DFT results

With DFT (PBEsol), we obtain for the (100) Ag1 In2 Sn1 Sr1 surface [I4mm] (4.6 Å film) an avg. NN distance rNN of 2.930 Å, a film thickness measured between the outermost atomic centers of 2.620 Å and a shortest nearest-neighbor distance of 2.823 Å.
With DFT (r2SCAN), we obtain for Cr1 N4 Ti3 [Cmmm] a unit-cell parameter a of 5.951 Å, a b lattice parameter of 8.439 Å, a lattice constant c of 2.991 Å, a mass density of 5.563 g cm⁻³, an avg. NN distance rNN of 2.101 Å and an average distance from Cr to its 6 nearest neighbors of 2.092 Å.
With hybrid DFT (HSE06), we obtain for a neutral Ga-on-Zn antisite defect (GaZn) in Ga5 Sc1 Zn1 [P4/mmm] (28-atom cell, from the pure elements) (remark: doubtful: it includes the strain energy of another functional's geometry) an E_f of 0.46 eV.
With DFT (PBEsol), we obtain for a (110) film of Ir2Co2NiAl5 (about 8 Å thick ({101} on the underlying tetragonal axes)) a WF of 4.48 eV.
With r²SCAN0, we obtain for ordered MgGeP₀.₅As₁.₅ [C2] a calculated electronic band gap of 2.67 eV.
With r²SCAN0, we obtain for Al3 As1 Ga3 N2 P3 [Cm] a calculated electronic band gap of 1.87 eV.
With MS-PBEl, we obtain for substitutional Ag on the Ti site (AgTi) in B2 TiRu (1 in 16) a near-Fermi-level density of states (DOS, window half-width ≈ 0.4 eV) of 0.336 states/eV per atom.
With r²SCAN+rVV10, we obtain for substitutional In on the Ge site (InGe) (site 2 of 2) in ordered GeSb₂S₁.₅Te₂.₅ [Cm] (1 in 6) an energy of substitution of -0.62 eV.
With r²SCAN+D3(BJ), we obtain for substitutional N on the O site (NO) (site 1 of 4) in ordered Hf₀.₅Ti₀.₅WO₄ [Imm2] (12.5% N) a near-Fermi-level density of states (DOS, window half-width ≈ 0.4 eV) of 0.530 states/eV per atom.
Calculations on Fe substituting for Ni in MnNiN2 [I-42d] (1 in 8) with TM yield a near-Fermi-level density of states (DOS, window half-width ≈ 0.4 eV) of 0.692 states/eV per atom.
With DFT (PBEsol), we obtain for the neutral Cs vacancy (VCs) (next to 2 Br and 4 Cl) in ordered CsCl₀.₇₅Br₀.₂₅ [Pm3̄m] (32-atom cell, from the pure elements) an E_f of 5.07 eV.
Calculations on a two-dimensional crystal of As1 Cl1 Te1 [P3m1] (2 layers) with HISS yield an electron effective mass m* of 0.20 m_e.
Calculations on Co3 Fe1 Ni2 [P3m1] with hybrid DFT (HSE06) (remark: doubtful: it includes the strain energy of another functional's geometry) yield a formation energy of -0.02 eV per atom.
Calculations on a (100) thin film of Mn1 Si1 Sr1 (about 10 Å thick (on the ordered crystal's own axes), with Ba for the outermost Sr) with HSE12 (remark: doubtful) yield a WF of 2.50 eV.
Calculations on the neutral Al vacancy (VAl) in Al1 O6 Ta1 Ti1 [P4₂nm] (36-atom cell, from the pure elements) with TM (remark: doubtful: it includes the strain energy of another functional's geometry) yield an E_f of 12.13 eV.
With hybrid DFT (HSE06), we obtain for the neutral Ti vacancy (VTi) in Br1 I5 Rb2 Ti1 [I4mm] (36-atom cell, from the pure elements) (remark: doubtful: the cell's symmetry or starting geometry may have kept it from a lower structure) an E_f of 5.45 eV.